Cs2TaF2Br4 in C2/m, (110) surface, 18.3 Å film | r2SCAN meta-GGA | surface formation energy: 0.07 J/m^2
Hf2ScSi2 in P4/mbm, #127, (1 0 0) facet, 3.5 Å film | r2SCAN+SOC (remark: doubtful: it includes the strain energy of another functional's geometry) | surface formation energy: 2.27 J/m^2
GaMnTiC in P63mc, #186, (10-10) facet, 10.2 Å film | MACE-MPA-0 (machine-learned potential) | surface formation energy: 2.23 J/m^2
Pd7ZrAs2 in I4/mmm, #139, (1 0 0) facet, 8.1 Å film | DFT (PBEsol) | surface formation energy: 1.45 J/m^2
BaPdGe in P213, (001) surface, 10.1 Å film | DFT (PBEsol) | surface formation energy: 0.97 J/m^2
Sc2Ru3In in Cmmm, (100) surface, 6.6 Å film | DFT (PBEsol) | surface formation energy: 2.09 J/m^2
Fe2RuZr3 in P4/mmm, #123, (1 0 1) facet, 6.0 Å film | HSE06 hybrid DFT (remark: doubtful: it includes the strain energy of another functional's geometry) | surface formation energy: 2.15 J/m^2
Al2SrH2 in P-3m1, #164, (11-20) facet, 9.0 Å film | DFT (PBEsol) | surface formation energy: 1.16 J/m^2
CaCu2Zn2 in I4/mmm, (100) surface, 8.2 Å film | r2SCAN meta-GGA | surface formation energy: 1.02 J/m^2
ZrPdAs2 in P4/nmm, #129, (1 0 0) facet, 7.7 Å film | PET-OMat-S (machine-learned potential) | surface formation energy: 1.09 J/m^2
NbTaO5 in P21/m, #11, (0 1 0) facet, 9.6 Å film | vdW-DF-cx (remark: doubtful: it includes the strain energy of another functional's geometry) | surface formation energy: 0.94 J/m^2
CdMgSSe in Pm, #6, (0 1 0) facet, 6.2 Å film | mBEEF (remark: doubtful: it includes the strain energy of another functional's geometry) | surface formation energy: 0.48 J/m^2
CaYPt4Sn2 in P-6m2, (11-20) surface, 11.3 Å film | HSE06 hybrid DFT (remark: doubtful: it includes the strain energy of another functional's geometry) | surface formation energy: 1.20 J/m^2
PdPt4Zr in Cmcm, #63, (0 1 0) facet, 5.9 Å film | DFT-LDA (remark: doubtful: it includes the strain energy of another functional's geometry) | surface formation energy: 2.81 J/m^2
Bi2S2Se in Immm, #71, (1 0 0) facet, 12.2 Å film | DFT-LDA (remark: doubtful: it includes the strain energy of another functional's geometry) | surface formation energy: 0.43 J/m^2
β-ZrSi in Cmcm, #63, (1 0 0) facet, 11.2 Å film | AM05 (remark: doubtful: it includes the strain energy of another functional's geometry) | surface formation energy: 2.61 J/m^2